At the PBEsol level, AuAg4CuSn4 (Pm) (+1% biaxial strain in the (100) plane) shows a lattice constant a of 5.829 Å, a lattice constant b of 4.669 Å, a lattice constant c of 7.674 Å, a density of 9.332 g/cm³, a mean distance to the nearest neighbour of 2.765 Å and a shortest distance from Ag to its first shell of neighbours of 2.678 Å.
At the r2SCAN level, monoclinic Cs2H2Te (C2/c) (+2% (010) biaxial strain) shows a volume of 36.1 Å³ per atom.